DFT results

According to r2SCAN, a neutral Ga-on-N antisite defect in Sc$_{4}$InGaN$_{2}$ in P$\bar{6}$m2 (32-atom supercell, elemental reference states) has a formation enthalpy of 6.8 eV. According to PET-OMAD-S (machine-learned potential), the neutral In vacancy (next to 4 P) in In$_{2}$Ga$_{3}$P$_{4}$As in Cm (30-atom supercell, elemental reference states) has a formation enthalpy of 3.8 eV. According to r2SCAN-L, a neutral Ni-on-W antisite defect in WCoNi$_{2}$ in I$\bar{4}$m2 (32-atom supercell, elemental reference states) (remark: doubtful: it includes the strain energy of another functional's geometry) has a formation enthalpy of 0.7 eV. According to HSE06, a neutral Co-on-Ir antisite defect in W$_{2}$IrCo in P4/mmm (32-atom supercell, elemental reference states) (remark: doubtful: it includes the strain energy of another functional's geometry) has a formation enthalpy of 1.9 eV. At the r2SCAN level, the neutral Zn vacancy in Cs$_{4}$CdZnPb$_{2}$ in C2/m (32-atom supercell, elemental reference states) shows a formation enthalpy of 0.8 eV. According to LDA, a neutral Sn-on-Ge antisite defect (site 3 of 3) in SnGe$_{3}$S$_{2}$Se$_{2}$ in R3m (32-atom supercell, elemental reference states) (remark: doubtful: it includes the strain energy of another functional's geometry) has a formation enthalpy of -0.2 eV. According to PBEsol, a neutral Pt vacancy (next to 5 Al and 3 Ni) in Pt2NiAl3 in R3m (24-atom cell, from the pure elements) has a formation enthalpy of 2.6 eV. According to r2SCAN, a neutral native Hf interstitial in Hf$_{3}$GaN in Cmcm (30-atom supercell, elemental reference states) has a formation enthalpy of 6.6 eV.